Q: What does GGA-PBEsol give for NbW₂ (Fd-3m, cubic) (remark: doubtful: two programs disagree under PBEsol)?
A: The room-temperature resistivity is 94.7 μΩ cm.

Task: estimate the mBJ result for ScAuO2 (R-3m).
Answer: calculated electronic band gap 2.34 eV

Q: What does HSE06 hybrid DFT give for Mg4Pd2GaAl (P-6m2)?
A: The calculated electronic band gap is 0.00 eV.

Task: estimate the DFT-LDA result for ScInN₂ (R3m, rhombohedral).
Answer: electron effective mass 0.19 m0